{"formula": "Fe2P-type Pt2Ge (10-10)", "case": "17.6 Å thick", "xc": "DFT (PBEsol)", "surface energy σ [J m⁻²]": 1.60}
{"formula": "orthorhombic Mo2Hf2CN", "sg": "Cmmm", "case": "phosphorus dopant on a nitrogen site, sublattice concentration 1/4", "xc": "DFT (PBEsol)", "energy of substitution [eV]": 3.16}
{"formula": "Pt4Se5Te3", "sg": "P3m1", "case": "neutral Te-on-Pt antisite (site 1 of 4), 36-atom cell", "xc": "PBE+D3(BJ)", "remark": "doubtful: the average over energy may be far from the value at the Fermi level itself, and can even change the other way", "electronic DOS in a window of about ±0.4 eV centered on the Fermi energy [states/eV per atom]": 0.341}
{"formula": "monoclinic TiHf2S6", "sg": "C2/m", "case": "2D form, thickness 1 layer", "xc": "PBE+D3(BJ)", "E_vac − E_VBM [eV]": 6.14}
{"formula": "monoclinic SnAl4O8", "sg": "C2/m", "case": "lead dopant on an aluminum site (6-fold site), 25% Pb substitution", "xc": "DFT (PBEsol)", "a [angstrom]": 12.22, "b-axis lattice constant [angstrom]": 3.054, "c [angstrom]": 9.584, "average distance from the dopant site to its 6 nearest neighbors [angstrom]": 2.353, "change in average atomic volume [%]": 13.60}
{"formula": "orthorhombic AuAgLi4F10", "sg": "Amm2", "xc": "DFT (PBE)", "remark": "doubtful: the cell and its end members may not have kept one structure", "mixing enthalpy with respect to Cmcm Li2AgF5 and Cmcm Li2AuF5 [meV atom⁻¹]": 1.001}
{"formula": "CrMnP2S6", "sg": "C2", "xc": "rev-vdW-DF2", "net magnetic moment μ [Bohr magnetons per atom]": 0.70}
{"formula": "Sn2TiS3Se3", "case": "2D form", "xc": "r2SCAN meta-GGA", "remark": "doubtful", "E_vac − E_VBM [eV]": 6.25}